First-principles data

| crystal | case | functional | remark | a lattice parameter [Å] | lattice parameter b [Å] | c-axis lattice constant [Å] |
|---|---|---|---|---|---|---|
| polar orthorhombic (Pca21) ZrO2 with Nb on 12.5% of the cation sites and N on 6.25% of the anion sites | cell and ions relaxed to zero stress, single Zr28Nb4O60N4 SQS cell | GGA-PBEsol | not checked against measurements | 5.244 | 5.027 | 5.060 |
| Pca21-phase Hf0.5Zr0.5O2 with silicon on 6.25% of its cation sites and charge-uncompensated vacancies on 3.12% of its O sites | cell and ions relaxed to zero stress, single Hf15Zr15Si2O62 SQS cell | r2SCAN+rVV10 | not checked against measurements; the polar phase is strongly distorted | 5.259 | 5.031 | 5.040 |